Computed values

* Li$_3$Ni$_4$SbO$_8$ (C2/m, #12): hybrid DFT (HSE06) calculated band gap 3.39 eV
* Bi$_3$AlSb$_2$O$_{11}$ (Pc, #7): hybrid DFT (HSE06) calculated band gap 4.29 eV
* SnTaS2 (P63/mmc): r2SCAN+rVV10 calculated band gap 0.00 eV; vs experimental value: band gap 0 eV (a metal, no gap)
* RhAl$_8$ (I4/mmm, #139): DFT (r2SCAN) calculated band gap 0.00 eV
* orthorhombic Y$_2$TiO$_5$: hybrid DFT (HSE06) calculated band gap 5.25 eV
* Ag$_2$HgGeTeSe$_3$ (P1, #1): hybrid DFT (HSE06) calculated band gap 0.89 eV
* Sr$_{16}$V$_{12}$O$_{39}$ (P1, #1): r2SCAN+U calculated band gap 0.34 eV
* zinc-blende GaSb (F$\bar{4}$3m, #216): HSE06 with spin-orbit coupling calculated band gap 0.53 eV; vs experimental value: band gap 0.72 eV (sphalerite)
* SrCa2O3 (P-3m1): hybrid DFT (HSE06) calculated band gap 5.00 eV
* ZnMn2Ti3(PO4)6 (R3): hybrid DFT (HSE06) calculated band gap 3.68 eV
* Sr$_2$Hf$_3$O$_8$ (C2/m, #12): hybrid DFT (HSE06) calculated band gap 5.95 eV
* pyrochlore Lu$_2$Sn$_2$O$_7$: DD-r2SCANH with spin-orbit coupling calculated band gap 5.51 eV